Calculations on Sr3PN (Cm) with PBE0 (remark: doubtful: the cell and its end members may not have kept one structure) yield an E_mix (ref. Sr3N2 and Sr3P2, both C2/m) of 96.73 meV per atom.